Computed values

With DFT (r2SCAN), we obtain for LaRh5Si2 (Immm) an incompressibility of 179 GPa. Calculations on vacancy-ordered double perovskite Cl6Cs2Hf with r2SCAN+rVV10 yield an incompressibility of 16 GPa.